First-principles data

| Crystal | System | Functional | Remark | Infrared intensity per cell for polarization perpendicular to the surface [km/mol] |
|---|---|---|---|---|
| Q³ α-cristobalite SiO2(101) surface (4.9 SiOH nm⁻²) | band of the Al-O stretch of OH bonded to Al (one mode per cell) at the reacting site after the step Al-O-H* + HfCl4 → Al-O-HfCl3* + HCl (earlier: AlMe3 monomer binds at O-H and loses Me as CH4, then H2O replaces the grafted group's Me with OH, releasing CH4 (twice)), 1.6 nm² supercell | DFT-PBEsol | not checked against measurements; the product may have lower forms; less sure, as it couples to atoms that were held | 8.5 |